Computed values

compound & case & theory & remark & ΔE$_{ads}$ before reaction (negative if bound) [eV] \\
\hline
α-cristobalite SiO2(101) with 4.9 single silanols per nm² & reaction O-Ni(iPr-amd)* + H2 → O-NiH* + HiPr-amd (co-reactant's ligand exchange; following O-H* + Ni(iPr-amd)2 → O-Ni(iPr-amd)* + HiPr-amd; the grafted Ni is bonded to one O and one OH of the surface; iPr-amd = N,N'-diisopropylacetamidinato), 1.63 nm² cell & HSE06-D3(BJ)//r²SCAN+rVV10 & not checked against measurements; the reference surface isn't in its lowest form; the reference surface relaxed to a lower form; the surface has already gained unpaired spins & -0.39 \\